| compound | space group | system | method | remark | result |
|---|---|---|---|---|---|
| L10 VIr | P4/mmm | +1.5% biaxial strain in (001), no Poisson relaxation | PBE | doubtful | strain energy 11.46 meV atom⁻¹ |
| Ca2LaCP | P4mm | +1.5% equibiaxial strain in (001) | PET-OMAD-S (machine-learned potential) | - | strain energy 2.283 meV atom⁻¹; mean biaxial stress (tension positive) 0.854 GPa |
| Sr2TiNbO6 | I4/m | +3% biaxial strain in (001), no Poisson relaxation | MACE-MPA-0 (machine-learned potential) | - | strain energy 24.73 meV atom⁻¹; mean biaxial stress (tension positive) 9.545 GPa |
| ordered InSe0.5S0.5 | P-6m2 | +1% equibiaxial strain in (0001) | vdW-DF-C09 | - | strain energy 1.366 meV atom⁻¹; mean biaxial stress (tension positive) 0.771 GPa |
| ordered Hf0.75Ti0.25Se2 | - | nanosheet, +1% in-plane uniaxial strain perpendicular to the shortest lattice vector | PBE | - | strain energy 0.815 meV atom⁻¹; 2D uniaxial stress σ (positive in tension) 0.655 N/m |
| chalcopyrite MgSiN2 | I-42d | +1.6% uniaxial strain along [001], other dimensions held | PBE | - | strain energy 1.631 meV atom⁻¹; uniaxial tensile stress (negative in compression) 3.142 GPa |
| Ca3SnI8 | P3m1 | +1% equibiaxial strain in (0001) | rev-vdW-DF2 | - | strain energy 0.749 meV atom⁻¹; mean biaxial stress (tension positive) 0.310 GPa |
| cubic aluminium nitride | F-43m | +0.75% equibiaxial strain in (111) | PET-MAD-S 1.6 (machine-learned potential) | - | strain energy 1.708 meV atom⁻¹; mean biaxial stress (tension positive) 3.526 GPa |
| Ba2HfS4 | I4/mmm | -1.5% equibiaxial strain in (100) | PBE | - | strain energy 5.434 meV atom⁻¹; mean biaxial stress (tension positive) -2.162 GPa |
| GeSe | - | sheet, -1% biaxial strain in its plane | PBEsol | - | strain energy 2.067 meV atom⁻¹; avg. in-plane σ2D (tension > 0) -0.829 N/m |
| MoFeNi2 | Pmmm | +2% equibiaxial strain in (001) | MACE-MPA-0 (machine-learned potential) | - | strain energy 10.95 meV atom⁻¹; mean biaxial stress (tension positive) 7.039 GPa |
| MoZrSe4 | P-6m2 | +2% biaxial strain in (0001), no Poisson relaxation | rev-vdW-DF2 | - | strain energy 9.540 meV atom⁻¹; mean biaxial stress (tension positive) 3.325 GPa |
| ordered In0.5Al0.5Te | R-3m | [11-20] axis strained uniaxially by +2.4% | PET-MAD-S 1.6 (machine-learned potential) | - | strain energy 2.622 meV atom⁻¹; uniaxial tensile stress (negative in compression) 1.230 GPa |
| NaMo3Se3 | P6_3/m | -1.5% equibiaxial strain in (11-20) | PBE | - | strain energy 4.596 meV atom⁻¹; mean biaxial stress (tension positive) -2.182 GPa |
| ordered Cd0.5Zn0.5F2 | - | nanosheet, uniaxial strain of +2.4% parallel to the shortest primitive vector | PBEsol | - | strain energy 1.980 meV atom⁻¹; 2D uniaxial stress σ (positive in tension) 0.937 N/m |
| Al2NP | R3m | -1% equibiaxial strain in (11-20) | PET-OMat-S+D3(BJ) (machine-learned potential) | - | strain energy 2.327 meV atom⁻¹; mean biaxial stress (tension positive) -2.608 GPa |